First-principles data

With r2SCAN, we obtain for the tungsten disilicide/InAlAs₂(110) interface an interfacial energy of 1.79 J/m2.

Calculations on Mo2C on InAlAs2(001) with r2SCAN yield an interfacial energy of 1.60 J/m2.

With r²SCAN+rVV10 with HSE06 band edges, we obtain for WTeSe/platinum diselenide bilayer an Ec(WTeSe) - Ec(PtSe₂) of 0.165 eV.

With r²SCAN with HSE06 band edges, we obtain for the tantalum carbide/InAlAs₂(001) interface (remark: this method failed a lab check: a barrier's change between two contacts on one III–V crystal; this method failed a lab check: a barrier's change between two nitrides or other such compounds on Si or Ge) a ΦBn of 0.61 eV and a ΦBp of 0.75 eV.

With r²SCAN+rVV10 with HSE06 band edges, we obtain for the tetragonal strontium peroxide (001)/c-BN(110) heterojunction an Ev(SrO₂) - Ev(BN) of 1.88 eV and an Ec(SrO₂) - Ec(BN) of 0.79 eV.

Calculations on P63/mmc NiAs(10-10) on P-1 HfZrO4(001) [baddeleyite (001)] with r²SCAN+rVV10 with HSE06 band edges (remark: this method failed a lab check: a barrier's change between two metals on one substrate) yield a ΦBn of 1.78 eV and a ΦBp of 3.59 eV.

With r²SCAN with HSE06 band edges, we obtain for Sn3Ta on amorphous ZrO2 (remark: a learned potential made the glass; doubtful) a ΦBp of 3.618 eV.

With r²SCAN+rVV10, we obtain for cubic lutetium oxide (110) deposited on tetragonal AlInP₂(112) [zincblende (110)] an ideal work of separation (W_sep) of 0.96 J/m2, a closest atomic contact across the interface of 1.78 angstrom and an interface dipole of -1.69 eV.

With r²SCAN+rVV10, we obtain for the zinc-blende zinc telluride (100)/chalcopyrite copper indium telluride (001) heterojunction, lattice match 2 (remark: not checked against measurements) an Ev(ZnTe) - Ev(CuInTe₂) of -0.61 eV and an Ec(ZnTe) - Ec(CuInTe₂) of 0.68 eV.

With r²SCAN+rVV10, we obtain for monolayer tungsten disulfide on a molybdenum disilicide (110) electrode an unrelaxed separation energy per unit area of 0.593 J/m2, a monolayer–substrate separation of 2.85 angstrom, a WF of the contact of 4.192 eV and a sheet-induced vacuum level shift of 0.087 eV.

Calculations on LaSe on InGaP2(110) with r2SCAN yield an interfacial energy of 0.28 J/m2.

With r²SCAN+rVV10 with HSE06 band edges, we obtain for the chalcopyrite CaGeN₂(001)/monoclinic InGa₃N₄(010) [wurtzite (11-20)] heterojunction an Ev(CaGeN₂) - Ev(InGa₃N₄) of -1.06 eV and an Ec(CaGeN₂) - Ec(InGa₃N₄) of 0.76 eV.

Calculations on cubic CoGa(110) deposited on trigonal Sm₂O₂Se(01-11) with r²SCAN+rVV10 (remark: this method failed a lab check: work of separation) yield an ideal work of separation (W_sep) of 1.05 J/m2.

With r²SCAN+rVV10, we obtain for hexagonal tungsten mononitride (0001) deposited on X₁-La₂SiO₅(100) a closest atomic contact across the interface of 1.93 angstrom and an interface dipole of 3.38 eV.

With r²SCAN with HSE06 band edges, we obtain for the VCoSi/gallium phosphide (001) interface (remark: this method failed its lab check) a ΦBn of 1.24 eV and a ΦBp of 0.99 eV.

With r²SCAN with HSE06 band edges, we obtain for largely disordered NbTl/a-Al₂O₃, interfacial oxygen 2 nm⁻² (remark: a learned potential made the glass; doubtful) a ΦBp of 4.281 eV.

Calculations on Fdd2 Au2O3(010) on Cmcm Ta3N5(001) with r²SCAN+rVV10 with HSE06 band edges yield an Ev(Au₂O₃) - Ev(Ta₃N₅) of -1.02 eV and an Ec(Au₂O₃) - Ec(Ta₃N₅) of -0.75 eV.

With r²SCAN+rVV10, we obtain for bcc tungsten(111) deposited on hexagonal boron nitride (0001) (remark: this method failed a lab check: work of separation) an ideal work of separation (W_sep) of 0.47 J/m2.

With r²SCAN+rVV10 with HSE06 band edges, we obtain for the cubic cadmium telluride (110)/orthorhombic barium titanate (010) heterojunction an Ev(CdTe) - Ev(BaTiO₃) of 2.03 eV and an Ec(CdTe) - Ec(BaTiO₃) of -0.19 eV.

With r2SCAN, we obtain for crystalline Ta3Mo on amorphous Al2O3 (remark: a learned potential made the glass) a work function of the separated electrode of 4.704 eV and an unrelaxed interfacial separation energy per unit area of 2.768 J/m2.

With r²SCAN+rVV10 with HSE06 band edges, we obtain for the rhombohedral aluminum carbide (0001)/P-AuBr(001) heterojunction an Ev(Al₄C₃) - Ev(AuBr) of 1.00 eV and an Ec(Al₄C₃) - Ec(AuBr) of 0.64 eV.

With r2SCAN, we obtain for the WNi₄/aluminum nitride (000-1) interface an interfacial energy of 2.68 J/m2.

With r²SCAN+rVV10, we obtain for hexagonal cadmium(10-10) deposited on hexagonal zinc oxide (10-10) a closest atomic contact across the interface of 2.25 angstrom and an interface dipole of -0.68 eV.

Calculations on crystalline NbRe/a-HfO₂, interfacial oxygen 4.5 nm⁻² with r2SCAN (remark: a learned potential made the glass) yield a work function of the separated electrode of 4.898 eV and an unrelaxed interfacial separation energy per unit area of 2.968 J/m2.